When bis(2,4-dimethylpentadienyl)ruthenium adsorbed on a full inhibitor layer of acetic acid (bound by AcOH + OH* → C2H3O2* + H2O; 3.4 per nm²) on amorphous SiO$_2$ with 4.1 OH per 100 Å² of surface (1.45 nm² cell) is calculated with transition-state theory on rev-vdW-DF2//r2SCAN+rVV10 (remark: not checked against measurements; one patch of a glass that a learned potential made; the slab has a lower form; with estimated vibrations), the log10[k$_{des}$,mol (s⁻¹)] at 150 °C is 12.2.